Simulation summary

When SiH₃CH₃(ads) → SiH₂CH₃(ads) + H(ads) on acac-precovered (2.6 nm⁻²) Co/Si-terminated CoSi(100) (1.56 nm² cell, acac: acetylacetonate) is calculated with harmonic transition-state theory on r2SCAN+rVV10//rev-vdW-DF2 (remark: the same calculation in rev-vdW-DF2 missed its lab check on clean surfaces' barriers; the slab's lower magnetic state isn't used), the decadic logarithm of the forward rate coefficient in s⁻¹ at 200 °C is 11.7, the decadic logarithm of the forward rate coefficient in s⁻¹ at 300 °C is 11.5 and the decadic logarithm of the forward rate coefficient in s⁻¹ at 400 °C is 11.4.
We ran harmonic transition-state theory on r2SCAN+rVV10//rev-vdW-DF2 on the reaction Ni(Me-amd)2* → Ni(CH3NC(CH3)NCH2)(Me-amd)* + H* on Al-terminated Ni2Al3(10-11) (Me-amd: N,N'-dimethylacetamidinate) (remark: the same calculation in rev-vdW-DF2 missed its lab check on barriers; the barrier may be too low, as DFT didn't follow the whole path) and found that its decadic logarithm of the forward rate coefficient in s⁻¹ at 200 °C is -1.2, its decadic logarithm of the forward rate coefficient in s⁻¹ at 300 °C is 1.4, its decadic logarithm of the forward rate coefficient in s⁻¹ at 400 °C is 3.2, its log10 of the reverse rate constant in s⁻¹ at 300 °C, per site at unit coverages is -4.7 and its log10 of the reaction probability per gas-surface collision at 300 °C is 0.0.
When the surface step SiH₄* + I* → SiH₃* + HI* on Si-terminated tetragonal MoSi₂(112) with 5.6 I per nm² already adsorbed (lateral cell area: 1.24 nm²) is calculated with harmonic transition-state theory on optB88-vdW//rev-vdW-DF2 (remark: the same calculation in rev-vdW-DF2 missed its lab check on clean surfaces' barriers; the surface itself rearranges; the layer rearranges into a higher form than its reference, and a lower one may exist; the search may have missed a lower arrangement of the layer), the log10 k_fwd (s⁻¹ per site, unit coverages) at 200 °C is -3.2, the log10 k_fwd (s⁻¹ per site, unit coverages) at 300 °C is -0.5 and the log10 k_fwd (s⁻¹ per site, unit coverages) at 400 °C is 1.4.
We ran harmonic transition-state theory on RPBE//rev-vdW-DF2 on the reaction Ru(CH2CHCHCH2)(PhEt)* → Ru(CH2CHCHCH)(PhEt)* + H* on Ru(10-15) precovered with 5.9 NH per nm² (1.69 nm² cell, PhEt: ethylbenzene) (remark: the layer rearranges into a higher form than its reference, and a lower one may exist; the search may have missed a lower arrangement of the layer; may be too fast, as any rise to the separated fragments isn't counted; the reactant is unbound in this method, so this means little) and found that its decadic logarithm of the forward rate coefficient in s⁻¹ at 200 °C is 5.2, its decadic logarithm of the forward rate coefficient in s⁻¹ at 300 °C is 6.6 and its decadic logarithm of the forward rate coefficient in s⁻¹ at 400 °C is 7.5.